First-principles data

[PET-OMat-S (machine-learned potential)] InGa6As3Sb4 (R3m, No. 160): ΔE_f = -0.17 eV atom⁻¹
[DFT-LDA] C6H4ClNO2 (P1, No. 1), under 2 GPa pressure: average electron effective mass = 3.40 m_0
[SevenNet-l3i5 (machine-learned potential)] FePd5 (P4/mmm, No. 123): c44 = 68.28 GPa, ν_H = 0.374, polycrystalline P-wave velocity = 4.583 km s⁻¹, speed of sound (shear waves, polycrystal) = 2.054 km s⁻¹, elastic-constant Debye temperature T_D = 279.4 K
[PET-OMat-S (machine-learned potential)] Gd2NiZn3 (Pmm2, No. 25), -0.75% uniaxial deformation along [010]: strain-induced change in total energy = 0.278 meV per atom, applied uniaxial stress (σ > 0 for tension) = -0.567 GPa
[DSH] CaSbO3 (C2/m, No. 12), constrained to the SrSbO3 lattice: calculated bandgap energy = 2.66 eV
[HSE06 hybrid DFT] ordered In0.4Al0.6As0.2P0.8 (R3m, No. 160): unit-cell edge length a = 4.013 angstrom, unit cell dimension c = 49.39 angstrom, ρ = 3.684 g/cc, ⟨d_NN⟩ = 2.423 angstrom, shortest In–X distance (X in the first shell) = 2.503 angstrom, maximum distance from In to its first-shell neighbors = 2.557 angstrom
[DFT (PBEsol)] ordered ScAs0.5Sb0.5 (R-3m, No. 166), biaxial ε_∥ = -0.75%, (10-10) plane: DOS within ~0.2 eV of E_F = 0.196 states/eV per atom, avg. Fermi velocity v_F = 6.729 10⁵ m/s, strain-induced change in total energy = 1.116 meV per atom, avg. in-plane stress (+ = tension) = -1.040 GPa
[MGGAC] Hf4NiPd7Al4 (P-43m, No. 215): DOS within ~0.4 eV of E_F = 0.545 states/eV per atom